Computed values

## bare Mo(110), inhibitor layer of CF3C2H4SH (bound by CF3C2H4SH → C3H4SF3* + ½ H2), 1.54 nm² cell
r²SCAN+rVV10 results
remark: this method missed its lab check on layers' densities and losses; its electronic state is in doubt
saturation packing density, limited by available sites or by a loss of over 1.8 eV in energy gain relative to the first molecule: 5.9 molecules per nm²

## pristine Cu(111), inhibitor layer of pyrrole (bound by pyrrole → C4H4N* + ½ H2), A = 1.48 nm² per cell
r²SCAN+rVV10 results
remark: this method missed its lab check on layers' densities and losses; the full layer is unfavourable at 200 °C and 100 Pa
saturation packing density, limited by available sites or by a loss of over 0.5 eV in energy gain relative to the first molecule: 4.0 molecules per nm²

## pristine Ru(0001), inhibitor layer of butanethiol (bound by BuSH → C4H9S* + ½ H2), A = 1.57 nm² per cell
r²SCAN+rVV10 results
remark: this method missed its lab check on layers' densities and losses
saturation packing density, limited by available sites or by a loss of over 2.0 eV in energy gain relative to the first molecule: 5.7 molecules per nm²

## non-crystalline HfO₂ with 6.7 surface OH groups per square nanometer, inhibitor layer of diethyl sulfide (bound by Et2S → Et2S*), A = 1.19 nm² per cell
optB88-vdW//r²SCAN+rVV10 results
remark: r2SCAN+rVV10 missed its lab check on layers' densities and losses; one patch of a glass that a learned potential made; this layer may not form
saturation packing density, limited by available sites or by a loss of over 0.5 eV in energy gain relative to the first molecule: 2.5 molecules per nm²

## amorphous SiO₂ with a methylated surface, used as a model of SiOCH, having 2.8 Si-CH₃ and 1.4 OH per square nanometer, inhibitor layer of acetic acid (bound by AcOH + OH* → C2H3O2* + H2O), A = 1.45 nm² per cell
optB88-vdW//r²SCAN+rVV10 results
remark: r2SCAN+rVV10 missed its lab check on layers' densities and losses; another form might fill its gaps; one patch of a glass that a learned potential made; the slab may have a lower form
saturation packing density, limited by available sites or by a loss of over 0.6 eV in energy gain relative to the first molecule: 0.7 molecules per nm²

## a-Si₃N₄ with an areal density of 4.3 per nm² for NH₂ and 4.3 per nm² for NH, inhibitor layer of ethanethiol (bound by EtSH + NH2* → C2H5S* + NH3), A = 1.16 nm² per cell
ωB97M-V//r²SCAN+rVV10 results
remark: r2SCAN+rVV10 missed its lab check on layers' densities and losses; one patch of a glass that a learned potential made; the slab has a lower form; this layer may not form
saturation packing density, limited by available sites or by a loss of over 0.6 eV in energy gain relative to the first molecule: 3.4 molecules per nm²

## pristine W(110), inhibitor layer of C6H6 (bound by C6H6 → C6H5* + ½ H2), A = 1.48 nm² per cell
RPBE//r²SCAN+rVV10 results
remark: r2SCAN+rVV10 missed its lab check on layers' densities and losses
saturation packing density, limited by available sites or by a loss of over 2.0 eV in energy gain relative to the first molecule: 2.7 molecules per nm²

## clean TiN(100), inhibitor layer of benzenethiol (bound by PhSH → C6H5S* + ½ H2), A = 1.78 nm² per cell
optB88-vdW//r²SCAN+rVV10 results
remark: r2SCAN+rVV10 missed its lab check on layers' densities and losses
saturation packing density, limited by available sites or by a loss of over 1.1 eV in energy gain relative to the first molecule: 3.4 molecules per nm²

## amorphous Al2O3 with 7.2 OH per nm², inhibitor layer of butylphosphonic acid (bound by BuPO3H2 + OH* → PC4H10O3* + H2O), 1.11 nm² cell
rev-vdW-DF2//r²SCAN+rVV10 results
remark: r2SCAN+rVV10 missed its lab check on layers' densities and losses; one patch of a glass that a learned potential made; the slab has a lower form
saturation packing density, limited by available sites or by a loss of over 1.2 eV in energy gain relative to the first molecule: 5.4 molecules per nm²